Computed values

formula, space group, case, method, calculated E_gap [eV], observed
Cs2ZnBr4, Pnma, +0.5% uniaxial strain along [010], HSE06@PBE, 5.08, -
Sr3In3Si2TaO14, P321, -, r2SCAN, 3.58, -
HfTiO4, Cmmm, -, GW (G0W0@PBE), 3.75, "HfTiO4 (orthorhombic, Pbcn): optical gap = 3.42 eV (nanostructure, nanocrystalline sputtered film, allowed indirect transition, optical transmission)"
MgSiO3, R32, -1.2% uniaxial strain along [1-100], HSE06@PBE, 6.86, "unstrained MgSiO3 (enstatite, Pbca): band gap = 8.8 eV (300 K, normal-incidence specular reflectance)"